| Crystal | Functional | Crystallographic density Dx [g/cm³] | E_compound − E_competing phases [meV atom⁻¹] | E_coh [eV atom⁻¹] |
|---|---|---|---|---|
| spinel CdO4Rh2 | r2SCAN | 7.46 | -53 | 4.36 |